First-principles data

CsNaCrCl6 (cesium sodium chromium chloride) (P312) | MVS | density of states within about 0.2 eV of the Fermi energy 0.873 states/eV per atom | spin polarization near E_F 96.96 % | largest atomic spin magnetic moment 2.467 μB
ZrZnGa intermetallic (C2/m), with the lattice vectors of ZrAuGa | DFT-HSE06 | density of states within about 0.2 eV of the Fermi energy 0.284 states/eV per atom
NiAs-type IrSn, ε_biax = +1.5% in the (11-20) plane | DFT-r2SCAN | density of states within about 0.2 eV of the Fermi energy 0.361 states/eV per atom | average band velocity magnitude at E_F 8.387 10⁵ m/s | E(ε) − E(0) 5.507 meV atom⁻¹ | direction-averaged in-plane stress σ_ip (positive for tension) 2.949 GPa
Al4ZnGa intermetallic (P4/mmm) | rev-vdW-DF2 (remark: doubtful) | density of states within about 0.2 eV of the Fermi energy 0.389 states/eV per atom
As3BN4 (P-43m), with the lattice vectors of In3BN4 | LAK | density of states within about 0.2 eV of the Fermi energy 0.564 states/eV per atom
WAs2 (C2/m) | DFT (LDA) | density of states within about 0.2 eV of the Fermi energy 0.396 states/eV per atom
CsCl-type PdIn, ε_biax = -2% in the (111) plane | DFT-r2SCAN | density of states within about 0.2 eV of the Fermi energy 0.303 states/eV per atom | average band velocity magnitude at E_F 11.42 10⁵ m/s | E(ε) − E(0) 9.524 meV atom⁻¹ | direction-averaged in-plane stress σ_ip (positive for tension) -4.689 GPa
Y2ZrScP2 (yttrium zirconium scandium phosphide) (Immm) | DFT-HSE06 | density of states within about 0.2 eV of the Fermi energy 0.830 states/eV per atom | arithmetic mean of the Voigt and Reuss shear moduli 62.12 GPa | Young's modulus (Voigt–Reuss–Hill average) 152.2 GPa | VRH Poisson's ratio 0.225 | longitudinal acoustic velocity (polycrystalline average) 5.913 km s⁻¹ | polycrystalline transverse sound velocity 3.524 km s⁻¹
FeRh2In (P4/mmm) | vdW-DF2 | density of states within about 0.2 eV of the Fermi energy 0.809 states/eV per atom | average band velocity magnitude at E_F 2.445 10⁵ m/s | spin polarization near E_F -63.99 % | largest atomic spin magnetic moment 3.215 μB
WTiSiGe3 (C2) | MS0 | density of states within about 0.2 eV of the Fermi energy 0.358 states/eV per atom
BaRhSi2 (barium rhodium silicide) (R-3m) | DFT-r2SCAN | density of states within about 0.2 eV of the Fermi energy 0.655 states/eV per atom | average band velocity magnitude at E_F 4.121 10⁵ m/s | Drude plasma energy ħω_p averaged over directions 4.510 eV | in-plane Drude plasma frequency 5.105 eV | Drude plasma frequency for light polarized along c 2.980 eV | orientation-averaged ρλ product 13.55 10⁻¹⁶ Ω m²
SrYAl2 intermetallic (Amm2) | DFT-PBEsol | density of states within about 0.2 eV of the Fermi energy 0.643 states/eV per atom | average band velocity magnitude at E_F 3.239 10⁵ m/s | arithmetic mean of the Voigt and Reuss shear moduli 27.28 GPa | Young's modulus (Voigt–Reuss–Hill average) 66.79 GPa | Drude plasma energy ħω_p averaged over directions 2.754 eV | orientation-averaged ρλ product 26.85 10⁻¹⁶ Ω m²
L12 VRh3, -1.2% uniaxial deformation along [001] | SCAN | density of states within about 0.2 eV of the Fermi energy 0.517 states/eV per atom | average band velocity magnitude at E_F 5.261 10⁵ m/s | E(ε) − E(0) 1.108 meV atom⁻¹ | stress along the uniaxial loading direction (positive for tension) -4.504 GPa
LaPtIn3 intermetallic (I4mm) | rVV10 | density of states within about 0.2 eV of the Fermi energy 0.516 states/eV per atom
MnGa intermetallic (Cmcm) | DFT-r2SCAN | density of states within about 0.2 eV of the Fermi energy 0.537 states/eV per atom | average band velocity magnitude at E_F 5.200 10⁵ m/s | spin polarization near E_F -46.81 % | largest atomic spin magnetic moment 3.564 μB
AuGeBi (P3m1) | HSE03+SOC | density of states within about 0.2 eV of the Fermi energy 0.384 states/eV per atom | average band velocity magnitude at E_F 9.552 10⁵ m/s
AgCu2Bi intermetallic (Pmmn), with the lattice vectors of InCu2Bi | WC | density of states within about 0.2 eV of the Fermi energy 0.440 states/eV per atom
AlGeSi6 (R3), with the lattice vectors of SnGeSi6 | HSEsol+SOC | density of states within about 0.2 eV of the Fermi energy 0.203 states/eV per atom
PtAl7 intermetallic (P-1) | DFT-HSE06 | density of states within about 0.2 eV of the Fermi energy 0.282 states/eV per atom
VCrB2 (vanadium chromium boride) (Amm2), 10 GPa | DFT-HSE06 | density of states within about 0.2 eV of the Fermi energy 0.340 states/eV per atom | average band velocity magnitude at E_F 5.085 10⁵ m/s
CaLaPt intermetallic (Cmcm) | BEEF-vdW | density of states within about 0.2 eV of the Fermi energy 0.857 states/eV per atom
Mn2As (manganese arsenide) (P4/nmm), +2% uniaxial deformation along [100] | DFT (LDA) | density of states within about 0.2 eV of the Fermi energy 0.995 states/eV per atom | spin polarization near E_F -33.54 % | largest atomic spin magnetic moment 3.199 μB; vs expt.: unstrained Mn2As (tetragonal, P4/nmm): ordered moment 3.5 μB (for Mn, 290 K, Mn II site)
Mg6IrCu2 intermetallic (P-3m1) | DFT-PBEsol | density of states within about 0.2 eV of the Fermi energy 0.376 states/eV per atom
HfTiAu2 intermetallic (P4mm), ε_biax = -1.5% in the (001) plane | DFT (LDA) | density of states within about 0.2 eV of the Fermi energy 0.528 states/eV per atom | average band velocity magnitude at E_F 4.425 10⁵ m/s | E(ε) − E(0) 4.724 meV atom⁻¹ | direction-averaged in-plane stress σ_ip (positive for tension) -3.136 GPa
Sr2Au3Ga intermetallic (Pmm2) | DFT-r2SCAN | density of states within about 0.2 eV of the Fermi energy 0.572 states/eV per atom
Au2Al intermetallic (P-62m) | DFT-HSE06 (remark: doubtful: differences from other cells or methods may come from unequal k-meshes, smearings or other settings) | density of states within about 0.2 eV of the Fermi energy 0.252 states/eV per atom
NaPt3B (sodium platinum boride) (P6/mmm) | r2SCAN+SOC | density of states within about 0.2 eV of the Fermi energy 0.291 states/eV per atom
hexagonal CoS | DFT-r2SCAN | density of states within about 0.2 eV of the Fermi energy 0.557 states/eV per atom | average band velocity magnitude at E_F 3.798 10⁵ m/s
ZrAgGa2 intermetallic (P4/mmm) | rSCAN | density of states within about 0.2 eV of the Fermi energy 0.333 states/eV per atom | average band velocity magnitude at E_F 6.714 10⁵ m/s
PtCu intermetallic (Pmma) | mBEEF | density of states within about 0.2 eV of the Fermi energy 0.885 states/eV per atom | average band velocity magnitude at E_F 3.315 10⁵ m/s
CaScCo2Pb2 (P-3m1) | DFT-HSE06 | density of states within about 0.2 eV of the Fermi energy 0.525 states/eV per atom | arithmetic mean of the Voigt and Reuss shear moduli 38.58 GPa | Young's modulus (Voigt–Reuss–Hill average) 97.47 GPa | C11 157.4 GPa | C12 52.16 GPa | C13 34.70 GPa
In2SnBi2 intermetallic (C2/m), ε_biax = +1% in the (100) plane | rev-vdW-DF2 (remark: doubtful) | density of states within about 0.2 eV of the Fermi energy 0.491 states/eV per atom | E(ε) − E(0) 0.864 meV atom⁻¹